When RbNa2AsS4 (space group I-42m, No. 121) is calculated with r2SCAN+rVV10, the average Bader charge of Rb is 0.82 e, the average Bader charge of Na is 0.86 e, the average Bader charge of As is 1.24 e and the average Bader charge of S is -0.94 e.